We ran r2SCAN on r2SCAN+rVV10 geometries on a surface Ru atom (bonded to O and 9 Ru, and to F of the adsorbate; 1.2 Å below the adsorbate-free surface's top heavy atom; one of 3 alike) beside reacted SF4 (split into F3S (on Ru) and F (on Ru)) on Ru(0001) with one hcp-bound O atom per four top-layer Ru atoms (2×2 periodicity) (coverage 0.99 × 10¹⁴ cm⁻²) (remark: other products may be lower) and found that its Bader charge of Ru (ground state) is 0.39 e, its Bader charge of Ru (with the core hole, counting its charge) is 0.06 e and its range of the initial-state Ru 3d5/2 shifts over the like atoms (highest less lowest) is 0.10 eV. We ran r2SCAN molecular dynamics on the recoil ejection of S from the surface of monolayer of MoS2, with one top S in 16 missing (kick along the outward normal to the S atom, which has 3 S-Mo bonds to the surface and is outermost, 1.40 nm² cell at 0 K, one trajectory after a recoil of 6.603 eV) and found that its greatest force pulling the S back is 4.36 eV/Å, its rise of the S at the greatest force is 0.70 Å, its angle of its flight from the normal (as the S comes clear) is 2 degrees, its kinetic energy of its lateral motion (as the S comes clear) is 0.00 eV, its kinetic energy of the slab (as the S comes clear) is 0.17 eV and its largest displacement in the slab (as the S comes clear) is 0.16 Å. When a B-on-N antisite in cubic boron nitride (most favourable atomic arrangement for each defect charge) is calculated with HSE06 (remark: not checked against measurements), the isotropic principal value of the elastic dipole (positive if it expands the crystal) (charge -2, Fermi level at the valence band top) is 14.1 eV. When the O vacancy in rutile tin dioxide in P42/mnm, tetragonal (defects of charge +2, no scattering by free electrons or holes, mean over crystal directions) is calculated with r2SCAN + T-matrix and Boltzmann transport (remark: this method missed its lab check on dopants that give free carriers; the defect's scattering is probably a little low; a lower structure may have been missed; this charge state may not be the stable one), the lattice thermal conductivity at 300 K (1e17 defects/cm³) is 47.1 W/(m K), the lattice thermal conductivity at 300 K (1e18 defects/cm³) is 46.9 W/(m K), the lattice thermal conductivity at 300 K (1e19 defects/cm³) is 45.0 W/(m K), the lattice thermal conductivity at 300 K (1e20 defects/cm³) is 33.9 W/(m K) and the lattice thermal conductivity at 300 K (1e21 defects/cm³) is 15.1 W/(m K). We ran PBEsol on HSE06 geometries on a vacancy of Ti in rutile TiO2 in P42/mnm (charge -1, spin 1/2, about C1 symmetry, nucleus: O with 1 O at 1.30 Å and 1 Ti at 2.24 Å, part of the defect and with the most spin) (remark: this charge is never the stable one; the state is in doubt) and found that its isotropic ¹⁷O hyperfine coupling a is -22.0 MHz, its axial ¹⁷O hyperfine coupling b (A∥ = a + 2b) is -83.5 MHz, its quadrupole coupling eQVzz/h of ¹⁷O is 14.2 MHz and its net spin on the atom (in its Voronoi cell) is 0.502 electrons. We ran HSE06 on r2SCAN geometries on Ga interstitial in a-Al2O3 (lowest-energy site per supercell, averaged over supercells) (remark: not checked against measurements; a learned potential made the glass; charge or spin leaves the guest in some cells; an electronic state is unsure) and found that its transition level above valence band (+1/0) is 4.86 eV. We ran HISS on two H sitting in one O vacancy of amorphous In-Ga-Zn oxide having In:Ga:Zn = 1:3:6 (site-averaged) (remark: a learned potential made the glass; not checked against measurements) and found that its transition level below conduction band (+2/0) is 0.13 eV and its transition level below conduction band (+2/0, after any downhill hop at each charge) is 0.20 eV. We ran r2SCAN-D4//PBE0-D3(BJ) on the gas-phase reaction GaMe2(dmae) → GaMe2 + dmae (dmae: 2-dimethylaminoethoxo) (remark: not checked against measurements) and found that its bond dissociation enthalpy at 298 K is 418.4 kJ/mol. When the etch step (*Ge)(*GeCl)(*Si)SiCl + HCl(g) → (*Ge)(*Si)SiCl2 + *GeHCl (HCl breaking the Si-Ge dimer bond) on Si0.5Ge0.5(100)-(2×1) with its dimer atoms each bearing one Cl (1.22 nm² supercell) is calculated with RPBE//r2SCAN+rVV10 (remark: not checked against measurements; one random arrangement of the alloy), the adsorption energy before reaction (negative if bound) is 0.05 eV and the reaction energy (from the separated reactants to the product) is 0.79 eV. We ran harmonic transition-state theory on rev-vdW-DF2 on the surface reaction SiH4* → SiH3* + H* over Rh(111) in the presence of 1.9 adsorbed acac groups per nm² (1.57 nm² cell, acac: acetylacetonate) (remark: this method missed its lab check on clean surfaces' barriers; any barrier to entering the layer is left out; the saddle is mainly another motion than the bond's breaking) and found that its log10 of the reaction probability per collision from the gas (300 °C, if the layer doesn't block it) is -0.3. We ran RPBE//rev-vdW-DF2 on SiH4 adsorbed on O-precovered Mo(110) with 8.0 O atoms per nm² (supercell area of 1.12 nm²) (remark: the same calculation in rev-vdW-DF2 missed its lab check on clean surfaces; the layer rearranges into a higher form than its reference, and a lower one may exist; an adsorbed state may be short-lived; it may split as it lands) and found that its adsorption energy (negative if bound) is -1.22 eV and its change in adsorption energy from the clean surface (positive if weaker) is 0.61 eV. We ran BEEF-vdW on rev-vdW-DF2 geometries on an ordered monolayer of the amine C8H19N (R-NH2 → RNH2*, R = octyl) on bare monoclinic HfO2(-111) (4.58 molecules per nm², 2 per cell) (remark: not checked against measurements) and found that its reaction energy per molecule (from the uncoated surface and the gas, negative if favourable) is -1.14 eV. We ran ωB97M-V//ωB97X-D3(BJ) on bond cleavage in gaseous BBr2(SH)⁻ yielding BBr(SH)⁻ and a neutral Br atom (remark: not checked against measurements) and found that its dissociation energy at 0 K is 3.34 eV. When gaseous SiBr(NMe2)3 (name: bromotris(dimethylamino)silane) is calculated with r2SCAN-D4//ωB97X-D3(BJ) (remark: not checked against measurements; the ion is at best metastable; a dipole-bound anion wouldn't show in this basis), the adiabatic electron affinity is -0.46 eV. When initially bare Cu(110), after adsorbing 22.3 F per nm² (0.72 nm² cell) is calculated with r2SCAN+rVV10 (remark: a rebuilt layer, which a real surface needn't reach; from a provisional projection), the mean F-Cu ICOHP (added F bonded to 3 Cu) is -1.11 eV and the mean F-Cu bond order ICOBI (added F bonded to 3 Cu) is 0.12. We ran r2SCAN+rVV10//rev-vdW-DF2 on cyclo[C(CH2)CHCHCHCH] adsorbed on Sc/Si-terminated ScSi(010) (axes c < a < b) (remark: the same calculation in rev-vdW-DF2 missed its lab check) and found that its adsorption energy (negative if bound) is -3.35 eV and its formation energy (against CH4(g) and H2(g)) is 5.48 eV. When H_i near the SiO2/Si0.5Ge0.5(001) interface, Si0.5Ge0.5 coherently strained to Si (depth 8.4 Å in Si0.5Ge0.5 from interface 1, 1 Ge + 1 Si neighbours for q = +1, 1 Si for q = -1) is calculated with r²SCAN (remark: one site in one model; one charge is only metastable; the same calculation in HSE06 missed its lab check), the transition level above valence band of Si0.5Ge0.5 (0/-1) is -0.17 eV. We ran LAK on L10 titanium aluminide (r²SCAN geometry) and found that its ballistic conductance per area (across the (001) plane) is 0.720 ×10¹⁵ S/m², its ballistic conductance per area (across the (100) plane) is 0.824 ×10¹⁵ S/m², its ballistic conductance per area (across the (110) plane) is 0.837 ×10¹⁵ S/m², its ballistic conductance per area (across the (101) plane) is 0.829 ×10¹⁵ S/m² and its ballistic conductance per area (across the (111) plane) is 0.844 ×10¹⁵ S/m². We ran r2SCAN+rVV10 on an initially bare α-Al2O3(0001) slab carrying 5.1 adsorbed HCl per nm² (1.37 nm² supercell) and found that its mean Bader charge before the modification (surface Al bonded to 1 Cl of the added atoms) is 2.55 e, its mean Bader charge after the modification (surface Al bonded to 1 Cl of the added atoms) is 2.55 e, its mean length of the intact back bonds to O before the modification (surface Al bonded to 1 Cl of the added atoms) is 1.687 Å and its mean length of the intact back bonds to O after the modification (surface Al bonded to 1 Cl of the added atoms) is 1.785 Å. We ran r2SCAN+rVV10 on the ligand transfer F* + Sn(acac)2 → acac* + SnF(acac), which hands acac to a top Zr atom (originally bonded to 6 F) on β-ZrF4(100) (1.54 nm² cell) and found that its zero-point correction to the activation barrier (from the adsorbed state) is -0.01 eV, its zero-point correction to the transition-state energy (relative to the separated reactants) is 0.00 eV, its zero-point correction to the adsorption energy before reaction is 0.01 eV and its zero-point correction to the reaction energy (from the separated reactants to the separated products) is 0.01 eV. When the reactant complex of the gas-phase abstraction MoHCp(CO)3 + H → MoCp(CO)3 + H2 (multiplicity: doublet) is calculated with r2SCAN-D4//ωB97X-D3(BJ) (remark: not checked against measurements), the enthalpy at 298 K relative to the separated reactants is -1.6 kJ/mol. When an N atom (in C6H18N3Sn; bonded to 2 C and Sn, and to Si of the surface; one of 2 alike) of reacted Sn(NMe2)4 (split into C6H18N3Sn (on Co and Si) and C2H6N (on Si)) on bare CoSi2(111), ending in a Si-Co-Si trilayer (coverage 0.91 per nm²) is calculated with RPBE ΔSCF on r2SCAN+rVV10 geometries (remark: not checked against measurements; other products may be lower), the core-level N 1s binding-energy shift (relative to N bonded to 2 C and Sn in gaseous Sn(NMe2)4, after adding the adsorbate-free surface's work function) is 0.60 eV. We ran DD-r2SCAN on a substitutional Re impurity at the Zr site in m-zirconia (total magnetic moment 2 μB for q = -1 and 1 μB for q = -2, metastable configuration at q = -1) (remark: one charge is never the lowest (negative U); the spin is unsure) and found that its transition level above valence band (-1/-2) is 5.28 eV and its transition level below conduction band (-1/-2) is 0.73 eV. When the gas-phase ion-pair formation e⁻ + MoCp(allyl)(CO)2 → Mo(allyl)(CO)2⁺ + Cp⁻ + e⁻ is calculated with B2GP-PLYP-D3(BJ)//ωB97X-D3(BJ) (remark: not checked against measurements), the thermochemical threshold energy at 0 K is 10.06 eV. When F-43m InP containing 7.3×10²⁰ cm⁻³ of C_P defects (3.7% of P sites) (non-SOC calculation, ordered array of charge-neutral dopants, undoped r2SCAN+rVV10 cell parameters) is calculated with LAK on r2SCAN geometries (remark: the same calculation in HSE06 missed its lab check), the calculated change in the band gap on doping (between the host-like band edges) is -0.178 eV. When In_Sn in free-standing monolayer 1T-SnSe2 is calculated with dielectric-dependent range-separated hybrid r2SCAN (remark: one charge is never the lowest in HSE06 (negative U); such values missed their lab check), the transition level above valence band (+1/0) is 1.06 eV, the transition level below conduction band (+1/0) is 1.30 eV, the transition level relative to the vacuum level (+1/0) is -5.98 eV, the transition level above valence band (0/-1) is 0.87 eV, the transition level below conduction band (0/-1) is 1.49 eV and the transition level relative to the vacuum level (0/-1) is -6.18 eV. We ran HSE06 on the complex formed by a substitutional P impurity at the N site and a vacancy on the N sublattice in wurtzite gallium nitride (most favourable atomic arrangement for each defect charge) (remark: not checked against measurements) and found that its relaxation volume (charge -1, Fermi level at the valence band top) is 12.7 Å³, its relaxation volume (charge -1, Fermi level at the conduction band bottom) is 6.6 Å³, its slope of the formation energy with tensile biaxial strain in the (001) plane (charge -1, Fermi level at the valence band top) is -159 meV/%, its slope of the formation energy with tensile strain under uniaxial stress along [100] (charge -1, Fermi level at the valence band top, minimum over orientations) is -104 meV/% and its slope of the formation energy with tensile strain under uniaxial stress along [100] (charge -1, Fermi level at the valence band top, maximum over orientations) is 45 meV/%. When the third transition state in the aqueous oxidation of the Si-Ge bond of SiH(GeH3)(OH)-GeH3 (a cluster model of SiGe) by H2O2 (3 further explicit waters, etchant at 1 mol/L, multistep oxidation; at this point: Ge-O forms, Si-Ge breaks, O-O breaks and H transfer) is calculated with ωB97M-V/SMD//B3LYP-D4, the Si-Ge Wiberg bond order (bond to the leaving group) is 0.69, the intrinsic atomic orbital charge on the central Si is 0.90 e and the intrinsic atomic orbital charge on the leaving Ge is 0.13 e. We ran r2SCAN-D4//ωB97X-D3(BJ) on the I⁻ + SnCl⁺ ion-pair channel of gas-phase SnClI under electron impact (remark: not checked against measurements) and found that its thermochemical threshold energy at 0 K is 7.00 eV. When a pair of neutral Be and Ir atoms in vacuum (lowest-lying state found, measured from the free-atom dissociation limit) is calculated with scalar-relativistic CCSD(T) (remark: not checked against measurements; lacks spin-orbit coupling, which matters here), the interaction energy (1.3 Å apart) is 6.482 eV, the interaction energy (1.4 Å apart) is 2.637 eV and the interaction energy (1.5 Å apart) is 0.232 eV. When the gas-phase reaction Si(nPr)Cl3 → SiCl3 + nPr is calculated with PBE0-D3(BJ), the bond dissociation enthalpy at 298 K is 364.8 kJ/mol and the reaction entropy at 298 K and 1 bar is 195 J/(mol K). When the reaction Si-CH3 + H2 → Si-H + CH4 of one molecule with one Si-CH3 bond in non-crystalline SiC hydrogenated to 42 at.% H (cell formula Si40C44H60) (at a representative 1.86 Å Si–C bond, with the attacked Si coordinated by 4 C, and the leaving C by 3 H and 1 Si at 107°, 113° and 114° to that bond) is calculated with r2SCAN+rVV10 (remark: this method missed its lab check on reaction energies; the glass is a bond-switching model), the reaction energy (from the free gas and the empty glass, with the by-product removed to the gas, negative if favourable) is -0.22 eV.